Calculated properties

[DFT (r2SCAN)] Ta2AlC (P63/mmc), N migration by the interstitial mechanism, at the highest saddle for diffusion within the (001) plane, N next to 2 Al and 1 Ta: vibrational energy ħω of N in the fixed host (lower of two modes across the path) = 67 meV, vibrational energy ħω of N in the fixed host (higher of two modes across the path) = 81 meV
[DFT (r2SCAN)] NbAl3 (I4/mmm), N migration by the interstitial mechanism, at the highest saddle for diffusion in three dimensions, N next to 3 Al and 1 Nb: vibrational energy ħω of N in the fixed host (lower of two modes across the path) = 47 meV, vibrational energy ħω of N in the fixed host (higher of two modes across the path) = 95 meV